compound & case & method & remark & hop length [Å] & maximum net displacement of a glass atom in the jump over the barrier [Å] & activation energy for that single hop out of the shallower well (coarser computational settings) [eV] & single-hop migration barrier from the deeper site (coarser settings) [eV] \\
\hline
low-density amorphous SiO$_2$ & one NO molecule, at one cell's bottleneck, centred 3.23 Å from the nearest atom of the undisturbed glass, closest contact N to O 3.22 Å & r²SCAN+rVV10 & the glass is a bond-switching model; the search can miss sites where the gas takes an electron or reacts; the top is approximate, as no saddle converged & 0.8 & 0.0 & 0.05 & 0.05 \\